First-principles data

Task: estimate the r2SCAN result for ScTaRh2 (space group P4/mmm).
Answer: unscreened plasma frequency 5.50 eV, RMS Fermi velocity 4.80 ×10⁵ m/s, electrical resistivity times electron MFP 8.46 ×10⁻¹⁶ Ω m², minimum plasma frequency 5.00 eV, ωp,max 6.39 eV and ρ × λ (best axis) 7.05 ×10⁻¹⁶ Ω m²